Calculated properties

crystal & symmetry & theory & result \\
\hline
In$_{2}$Ga$_{5}$As$_{4}$Sb$_{3}$ & R3m, No. 160 & r²SCAN & ρ 5.455 g/cm3; avg. NN distance r$_{NN}$ 2.544 Å; cell parameter a 4.238 Å; c 72.99 Å; average of the 4 shortest interatomic distances from the In site 2.690 Å \\
Zr4PdAg & Cmmm & r²SCAN & ρ 7.759 g/cm3; avg. NN distance r$_{NN}$ 2.964 Å; cell parameter a 4.592 Å; lattice parameter b 11.73 Å; c 4.602 Å; average of the 12 shortest interatomic distances from the Ag site 3.061 Å \\